With r2SCAN meta-GGA, we obtain for Ti$_{2}$W$_{2}$C$_{3}$ (titanium tungsten carbide) (C2/m, no. 12) a number of 3d electrons per titanium atom in filled states of 2.8, a centroid of the occupied Ti 3d PDOS (E$_{F}$ = 0) of -3.38 eV, a number of 5d electrons per tungsten atom in filled states of 4.8, a centroid of the occupied W 5d PDOS (E$_{F}$ = 0) of -3.77 eV, a number of 2p electrons per carbon atom in filled states of 3.3 and a centroid of the occupied C 2p PDOS (E$_{F}$ = 0) of -4.71 eV.

Calculations on Ca$_{2}$(HF)$_{2}$(AsF$_{6}$)(HF$_{2}$)$_{2}$F (P4$_{3}$22, no. 95) with r2SCAN meta-GGA yield a number of 2p electrons per fluorine atom in filled states of 5.6 and a centre of gravity of the occupied F 2p states with respect to the top of the valence band of -1.64 eV.

With r2SCAN+U, we obtain for quadruple perovskite BiMn$_{7}$O$_{12}$ (C2/m, no. 12) a number of 2p electrons per oxygen atom in filled states of 5.1 and a centroid of the occupied O 2p PDOS (E$_{F}$ = 0) of -4.54 eV.

With r2SCAN meta-GGA, we obtain for V$_{3}$C (vanadium carbide) (Cmcm, no. 63) a number of 3d electrons per vanadium atom in filled states of 3.9, a centroid of the occupied V 3d PDOS (E$_{F}$ = 0) of -1.93 eV, a number of 2p electrons per carbon atom in filled states of 3.5 and a centroid of the occupied C 2p PDOS (E$_{F}$ = 0) of -4.31 eV.

With r2SCAN meta-GGA, we obtain for ScTi$_{2}$Pd$_{2}$In$_{3}$ intermetallic (Amm2, no. 38) a number of 5s electrons per indium atom in filled states of 1.1, a centroid of the occupied In 5s PDOS (E$_{F}$ = 0) of -5.90 eV, a number of 5p electrons per indium atom in filled states of 2.4 and a centroid of the occupied In 5p PDOS (E$_{F}$ = 0) of -2.89 eV.

Calculations on K2Pd3Tl (R-3m) with r2SCAN meta-GGA yield a number of 6p electrons per thallium atom in filled states of 2.0 and a centroid of the occupied Tl 6p PDOS (E$_{F}$ = 0) of -2.37 eV.

Calculations on La4SnBiN (Cmcm) with r2SCAN+rVV10 yield a number of 5d electrons per lanthanum atom in filled states of 1.9, a centroid of the occupied La 5d PDOS (E$_{F}$ = 0) of -2.17 eV, a number of 4f electrons per lanthanum atom in filled states of 0.2, a centroid of the occupied La 4f PDOS (E$_{F}$ = 0) of -2.03 eV, a number of 5s electrons per tin atom in filled states of 1.4 and a centroid of the occupied Sn 5s PDOS (E$_{F}$ = 0) of -7.04 eV.

Calculations on BaPtAgSb$_{2}$ (barium platinum silver antimonide) (P4/nmm, no. 129) with r2SCAN+rVV10 yield a number of 5s electrons per antimony atom in filled states of 1.7, a centroid of the occupied Sb 5s PDOS (E$_{F}$ = 0) of -9.51 eV, a number of 5p electrons per antimony atom in filled states of 3.9 and a centroid of the occupied Sb 5p PDOS (E$_{F}$ = 0) of -3.13 eV.

With r2SCAN+rVV10, we obtain for orthorhombic GeRb2S4Zn (Fddd, #70) a number of 4p electrons per rubidium atom in filled states of 6.0, a centre of gravity of the occupied Rb 4p states with respect to the top of the valence band of -9.99 eV, a number of 3d electrons per zinc atom in filled states of 10, a centre of gravity of the occupied Zn 3d states with respect to the top of the valence band of -5.67 eV, a number of 4s electrons per germanium atom in filled states of 1.2 and a centre of gravity of the occupied Ge 4s states with respect to the top of the valence band of -9.56 eV.

With r2SCAN meta-GGA, we obtain for Sr$_{2}$Be$_{2}$SnO$_{6}$ (strontium beryllium tin oxide) (R-3m, no. 166) a number of 5s electrons per tin atom in filled states of 0.6, a centre of gravity of the occupied Sn 5s states with respect to the top of the valence band of -6.75 eV, a number of 5p electrons per tin atom in filled states of 1.0, a centre of gravity of the occupied Sn 5p states with respect to the top of the valence band of -4.16 eV, a number of 2p electrons per oxygen atom in filled states of 5.2 and a centre of gravity of the occupied O 2p states with respect to the top of the valence band of -2.20 eV.

Calculations on Y$_{5}$Ir$_{4}$Au intermetallic (P4/mmm, no. 123) with r2SCAN meta-GGA yield a number of 4d electrons per yttrium atom in filled states of 2.1, a centroid of the occupied Y 4d PDOS (E$_{F}$ = 0) of -2.83 eV, a number of 5d electrons per iridium atom in filled states of 8.1, a centroid of the occupied Ir 5d PDOS (E$_{F}$ = 0) of -2.56 eV, a number of 5d electrons per gold atom in filled states of 9.6 and a centroid of the occupied Au 5d PDOS (E$_{F}$ = 0) of -5.08 eV.

With r2SCAN+rVV10, we obtain for monoclinic potassium scandium uranium selenide K2Sc2USe6 (C2/m, #12) a number of 3p electrons per potassium atom in filled states of 6.0, a centre of gravity of the occupied K 3p states with respect to the top of the valence band of -14.07 eV, a number of 3d electrons per scandium atom in filled states of 1.6, a number of 6d electrons per uranium atom in filled states of 2.4, a number of 5f electrons per uranium atom in filled states of 2.9 and a centre of gravity of the occupied U 5f states with respect to the top of the valence band of -0.64 eV.

Calculations on tetragonal praseodymium rhodium germanide PrRh2Ge2 (I4/mmm, #139) with r2SCAN meta-GGA yield a number of 5d electrons per praseodymium atom in filled states of 2.2, a centroid of the occupied Pr 5d PDOS (E$_{F}$ = 0) of -2.75 eV, a number of 4d electrons per rhodium atom in filled states of 8.3, a centroid of the occupied Rh 4d PDOS (E$_{F}$ = 0) of -3.08 eV, a number of 4s electrons per germanium atom in filled states of 1.3 and a centroid of the occupied Ge 4s PDOS (E$_{F}$ = 0) of -9.51 eV.

With r2SCAN meta-GGA, we obtain for Bi$_{24}$O$_{33}$(AsO$_{4}$)$_{2}$ (P222, no. 16) a number of 6s electrons per bismuth atom in filled states of 1.7, a centre of gravity of the occupied Bi 6s states with respect to the top of the valence band of -8.86 eV, a number of 6p electrons per bismuth atom in filled states of 1.4, a centre of gravity of the occupied Bi 6p states with respect to the top of the valence band of -4.05 eV, a number of 4s electrons per arsenic atom in filled states of 0.5 and a centre of gravity of the occupied As 4s states with respect to the top of the valence band of -8.97 eV.

Calculations on K2ReBr4F2 (C2/m) with r2SCAN+rVV10 yield a number of 2p electrons per fluorine atom in filled states of 5.6 and a centre of gravity of the occupied F 2p states with respect to the top of the valence band of -4.67 eV.

With r2SCAN meta-GGA, we obtain for Ag$_{2}$MoI$_{4}$O$_{14}$ (C2/c, no. 15) a number of 4d electrons per silver atom in filled states of 9.9, a centre of gravity of the occupied Ag 4d states with respect to the top of the valence band of -1.21 eV, a number of 4d electrons per molybdenum atom in filled states of 3.4, a centre of gravity of the occupied Mo 4d states with respect to the top of the valence band of -5.16 eV, a number of 5p electrons per iodine atom in filled states of 2.2 and a centre of gravity of the occupied I 5p states with respect to the top of the valence band of -6.09 eV.

With r2SCAN meta-GGA, we obtain for Y$_{2}$Ni$_{4}$Ga$_{3}$Si (yttrium nickel gallium silicide) (P-4m2, no. 115) a number of 4d electrons per yttrium atom in filled states of 2.1, a centroid of the occupied Y 4d PDOS (E$_{F}$ = 0) of -2.64 eV, a number of 3d electrons per nickel atom in filled states of 8.9, a centroid of the occupied Ni 3d PDOS (E$_{F}$ = 0) of -2.06 eV, a number of 4s electrons per gallium atom in filled states of 1.2 and a centroid of the occupied Ga 4s PDOS (E$_{F}$ = 0) of -6.89 eV.

Calculations on MnCoRh$_{2}$ intermetallic (P4/mmm, no. 123) with r2SCAN meta-GGA yield a number of 3d electrons per manganese atom in filled states of 5.5, a centroid of the occupied Mn 3d PDOS (E$_{F}$ = 0) of -2.66 eV, a number of 3d electrons per cobalt atom in filled states of 7.5, a centroid of the occupied Co 3d PDOS (E$_{F}$ = 0) of -3.36 eV, a number of 4d electrons per rhodium atom in filled states of 8.4 and a centroid of the occupied Rh 4d PDOS (E$_{F}$ = 0) of -2.77 eV.

Calculations on SrMnAl$_{11}$ intermetallic (C2/m, no. 12) with r2SCAN meta-GGA yield a number of 3d electrons per manganese atom in filled states of 5.9, a centroid of the occupied Mn 3d PDOS (E$_{F}$ = 0) of -2.52 eV, a number of 3p electrons per aluminum atom in filled states of 2.2 and a centroid of the occupied Al 3p PDOS (E$_{F}$ = 0) of -4.05 eV.

Calculations on Ca$_{3}$Mn$_{2}$W$_{2}$O$_{12}$ (calcium manganese tungsten oxide) (P1, no. 1) with r2SCAN+U yield a number of 3d electrons per manganese atom in filled states of 4.9, a centre of gravity of the occupied Mn 3d states with respect to the top of the valence band of -3.60 eV, a number of 5d electrons per tungsten atom in filled states of 3.0, a centre of gravity of the occupied W 5d states with respect to the top of the valence band of -4.99 eV, a number of 2p electrons per oxygen atom in filled states of 5.0 and a centre of gravity of the occupied O 2p states with respect to the top of the valence band of -3.07 eV.

Calculations on FeRhPd$_{2}$Pt$_{2}$ intermetallic (Pmc2$_{1}$, no. 26) with r2SCAN meta-GGA yield a number of 3d electrons per iron atom in filled states of 6.4, a centroid of the occupied Fe 3d PDOS (E$_{F}$ = 0) of -3.96 eV, a number of 4d electrons per rhodium atom in filled states of 8.3, a centroid of the occupied Rh 4d PDOS (E$_{F}$ = 0) of -2.72 eV, a number of 4d electrons per palladium atom in filled states of 9.3 and a centroid of the occupied Pd 4d PDOS (E$_{F}$ = 0) of -2.91 eV.

With r2SCAN meta-GGA, we obtain for Nb6SnBi (Pm-3) a number of 4d electrons per niobium atom in filled states of 4.3, a centroid of the occupied Nb 4d PDOS (E$_{F}$ = 0) of -1.69 eV, a number of 5s electrons per tin atom in filled states of 1.2, a centroid of the occupied Sn 5s PDOS (E$_{F}$ = 0) of -8.26 eV, a number of 5p electrons per tin atom in filled states of 2.8 and a centroid of the occupied Sn 5p PDOS (E$_{F}$ = 0) of -3.05 eV.

With r2SCAN meta-GGA, we obtain for Sr$_{3}$Cu$_{2}$Sn$_{7}$ intermetallic (Cmmm, no. 65) a number of 3d electrons per copper atom in filled states of 9.7, a centroid of the occupied Cu 3d PDOS (E$_{F}$ = 0) of -3.45 eV, a number of 5s electrons per tin atom in filled states of 1.6, a centroid of the occupied Sn 5s PDOS (E$_{F}$ = 0) of -7.15 eV, a number of 5p electrons per tin atom in filled states of 3.0 and a centroid of the occupied Sn 5p PDOS (E$_{F}$ = 0) of -2.55 eV.

With r2SCAN meta-GGA, we obtain for MgPd$_{5}$Au$_{6}$ intermetallic (Immm, no. 71) a number of 4d electrons per palladium atom in filled states of 9.5, a centroid of the occupied Pd 4d PDOS (E$_{F}$ = 0) of -2.15 eV, a number of 5d electrons per gold atom in filled states of 9.7 and a centroid of the occupied Au 5d PDOS (E$_{F}$ = 0) of -4.24 eV.